Calculations on a (101)-oriented Ba3 Sr4 surface (I4/mmm, #139) (14.2-Å-thick slab) with r2SCAN+D4 yield an average DOS within approximately ±0.2 eV of the Fermi level of 1.458 states/eV per atom.
Calculations on the (110) surface of ScPtPdIn (F-43m) (9.2 Å film) with HSE06 (remark: doubtful) yield an average DOS within approximately ±0.2 eV of the Fermi level of 0.356 states/eV per atom.
With r2SCAN+D3(BJ), we obtain for S6 Ta1 W2 (Cm, #8) an average DOS within approximately ±0.2 eV of the Fermi level of 0.286 states/eV per atom.
Calculations on the (010) surface of GeSiCSn (Pmm2) (13.2 Å film) with r2SCAN+D3(BJ) yield an average DOS within approximately ±0.2 eV of the Fermi level of 0.196 states/eV per atom.
Calculations on Co5Pd2 (C2/m) with PBEsol yield an average DOS within approximately ±0.2 eV of the Fermi level of 1.035 states/eV per atom, a spin polarization P close to the Fermi level of -69.71 %, a Voigt–Reuss–Hill shear modulus of 90.26 GPa, a VRH-averaged elastic modulus E of 238.7 GPa, a maximum local spin moment of 1.832 Bohr magnetons and a Poisson's ratio (Voigt–Reuss–Hill average) of 0.322.
Calculations on a sheet of Au1 S2 Sb2 (P2_1/m, #11) (2L) with HSE06 (remark: doubtful: the k-mesh, or the interpolation on it, may be too coarse) yield an average DOS within approximately ±0.2 eV of the Fermi level of 0.157 states/eV per atom.
Calculations on a (10-10)-oriented Fe1 Mn1 surface (P-3m1, #164) (8.5-Å-thick slab) with MVS yield an average DOS within approximately ±0.2 eV of the Fermi level of 1.189 states/eV per atom, a spin polarization P close to the Fermi level of -17.93 % and a maximum local spin moment of 3.426 Bohr magnetons.
Calculations on the (110) surface of Nb4Ru5Zn (P4/mmm) (6.7 Å film) with HSE06 yield an average DOS within approximately ±0.2 eV of the Fermi level of 0.521 states/eV per atom.
With PBEsol, we obtain for the (110) surface of Mg4Sc5Rh (P4/mmm) (9.2 Å film) an average DOS within approximately ±0.2 eV of the Fermi level of 1.233 states/eV per atom.
Calculations on a (11-20)-oriented Co2 Y1 Zn1 surface (R3m, #160) (4.0-Å-thick slab) with HISS yield an average DOS within approximately ±0.2 eV of the Fermi level of 0.243 states/eV per atom, a spin polarization P close to the Fermi level of 45.42 % and a maximum local spin moment of 1.937 Bohr magnetons.
Calculations on a (110)-oriented Co4 Cu1 Sc5 surface (P4/mmm, #123) (4.3-Å-thick slab) with r2SCAN+rVV10 yield an average DOS within approximately ±0.2 eV of the Fermi level of 1.041 states/eV per atom.
Calculations on a (110)-oriented Cu1 In1 Sn2 surface (P4/mmm, #123) (9.1-Å-thick slab) with HSEsol (remark: doubtful) yield an average DOS within approximately ±0.2 eV of the Fermi level of 0.344 states/eV per atom.